{"formula": "vacancy-ordered double perovskite Br₆Rb₂Sn", "sg": "Fm-3m, no. 225", "xc": "LDA", "volume [Å³/atom]": 31}
{"formula": "AlISe", "sg": "C2/m, no. 12", "xc": "DSH", "calculated widest gap near the Fermi level [eV]": 3.596, "calculated gap between filled and empty levels [eV]": 3.596}
{"formula": "ordered K₀.₅Li₀.₅CuBr₂", "sg": "I222, no. 23", "xc": "PBEsol", "lowest optical phonon at the zone centre (negative if imaginary) [cm⁻¹]": 28.68}
{"formula": "(10-10)-oriented AgPt₈ surface", "sg": "P-31m, no. 162", "case": "film thickness 8.3 Å", "xc": "HSE06", "work function [eV]": 5.4}
{"formula": "Ga₂MnRh₃", "sg": "P-3m1, no. 164", "case": "neutral Mn-on-Rh antisite (next to 6 Ga and 2 Mn), supercell size: 36 atoms", "xc": "BEEF-vdW", "density of states within about 0.4 eV of the Fermi level [states/eV per atom]": 0.369, "spin polarisation near the Fermi level [%]": 6.59, "net spin moment of the cell [μB]": 29.74, "largest spin moment on one atom [μB]": 3.651}
{"formula": "palmierite-type Ba₃Nb₂O₈", "case": "Sn-on-Nb substitution, 1 out of 4", "xc": "MACE-MPA-0 (machine-learned potential)", "substitution energy [eV]": 5.7}
{"formula": "TiRuSi", "sg": "Pnma", "case": "(100) surface, 9.0 Å film", "xc": "HSE06", "work function [eV]": 4.8}
{"formula": "Ni2AuIn", "sg": "Fm-3m", "xc": "LDA", "density of states within about 0.4 eV of the Fermi level [states/eV per atom]": 0.638}
{"formula": "La₄SbSe₃", "sg": "I4/mmm, no. 139", "xc": "r2SCAN", "density of states within about 0.4 eV of the Fermi level [states/eV per atom]": 0.559}
{"formula": "ordered Cd₀.₅Hg₀.₅Se₀.₅Te₀.₅", "sg": "R3m, no. 160", "case": "Li-on-Cd substitution, 14.3% Li-doped", "xc": "r2SCAN", "calculated gap between filled and empty levels [eV]": 0.000}
{"formula": "(10-10)-oriented AsCrRh surface", "sg": "P-62m, no. 189", "case": "film thickness 5.5 Å", "xc": "r2SCAN", "remark": "not the ground state", "work function [eV]": 4.2}
{"formula": "F₆MgMnRb₂", "sg": "P4/mmm, no. 123", "case": "Ca-on-Mg substitution, 1 out of 4", "xc": "optB88-vdW", "remark": "not the ground state; doubtful: it includes the strain energy of another functional's geometry", "substitution energy [eV]": -1.0}
{"formula": "Cu₃Pt₄W", "sg": "C2/m, no. 12", "case": "neutral Pt vacancy defect, relative to the pure elements, supercell of 32 atoms", "xc": "PBEsol", "remark": "doubtful: it relaxed to a cell whose proportions differ from the given one's by over 8%", "defect formation energy [eV]": 2.4}
{"formula": "Y3InO", "sg": "P63/mmc", "case": "neutral O vacancy, 30-atom cell, from the pure elements", "xc": "PBEsol", "defect formation energy [eV]": 6.2}
{"formula": "ordered SnS₁.₅Se₀.₂₅Te₀.₂₅", "sg": "R3m, no. 160", "case": "neutral Te-on-S antisite (site 1 of 2), supercell size: 24 atoms", "xc": "HSE06", "calculated widest gap near the Fermi level [eV]": 0.431, "calculated gap between filled and empty levels [eV]": 0.431}
{"formula": "Sc2In2S", "sg": "R-3m", "xc": "HSE06", "remark": "doubtful: it includes the strain energy of another functional's geometry", "energy of formation [eV/atom]": -1.0}
{"formula": "Mg₂O₄Si", "sg": "P-3m1, no. 164", "case": "Sb-on-Si substitution, 1 out of 6", "xc": "r2SCAN", "calculated widest gap near the Fermi level [eV]": 2.572, "calculated gap between filled and empty levels [eV]": 0.686, "experimental value": "undoped Mg2O4Si (forsterite, Pnma): optical gap 7.5 eV (single crystal, onset of absorption, possibly excitonic, band gap may be higher, optical transmission)"}
{"formula": "AgBaSb", "sg": "I4₁md, no. 109", "xc": "HSE06", "remark": "doubtful: it includes the strain energy of another functional's geometry", "energy of formation [eV/atom]": -0.9}
{"formula": "PtTaTe₅", "sg": "Cmcm, no. 63", "xc": "r2SCAN+D3(BJ)", "density of states within about 0.4 eV of the Fermi level [states/eV per atom]": 0.250}
{"formula": "Co₃FeMo", "sg": "P1, no. 1", "xc": "CHGNet 0.3.0 (machine-learned potential)", "volume [Å³/atom]": 12}
{"formula": "(010)-oriented double perovskite CoMnO₆Y₂ surface", "case": "film thickness 11.1 Å", "xc": "r2SCAN+rVV10", "electron affinity [eV]": 4.5}
{"formula": "B₂Ga₂InP₅", "sg": "R3m, no. 160", "case": "Te-on-P substitution (site 5 of 5), 1 out of 15", "xc": "r2SCAN+SOC", "remark": "doubtful: it includes the strain energy of another functional's geometry", "substitution energy [eV]": 2.2}
{"formula": "(110)-oriented GePd₅RuSi₂ surface", "sg": "Amm2, no. 38", "case": "film thickness 6.9 Å", "xc": "HSE06", "work function [eV]": 4.6}
{"formula": "N₂TiZn", "sg": "I-42d, no. 122", "case": "neutral F in an interstitial position, relative to the pure elements, supercell of 40 atoms", "xc": "r2SCAN+rVV10", "defect formation energy [eV]": -0.1}